Within transition-state theory on r²SCAN+rVV10, HfCl4 adsorbed on a full inhibitor layer of HCOOH (bound by HCOOH + OH* → CHO2* + H2O; 4.1 per nm²), less one molecule per cell, on amorphous SiO2 surface bearing 4.1 OH groups per nm² (surface cell area 1.45 nm², p = 10 Pa) (remark: not checked against measurements; one patch of a glass that a learned potential made; the slab has a lower form; with estimated vibrations) is found to have a log10 of the equilibrium fractional coverage by the intact molecule, ignoring reactions (250 °C) of -2.2.